Computed values

tetragonal TaRhO₄ (I4₁md) by HSE06@PBE → theoretical energy gap 2.65 eV